Calculated properties

When the (100) surface plane of Fe2CsSiAs (space group I4mm, No. 107) (5.5 Å slab) is calculated with DFT (PBEsol), the magnetization M is 0.77 Bohr magnetons per atom.
When the (010) surface plane of Al2InSb3 (space group Imm2, No. 44) (20.2 Å slab) is calculated with r2SCAN meta-GGA, the EA is 4.09 eV.
We ran optB88-vdW on a neutral magnesium monovacancy in B4 magnesium monoxide (48-atom simulation cell) and found that its total magnetization of the cell is 2 Bohr magnetons and its largest on-site spin moment is 0.431 Bohr magnetons.
When cobaltous iodide (space group P-3m1, No. 164) is calculated with DFT-LDA, the magnetization M is 0.43 Bohr magnetons per atom.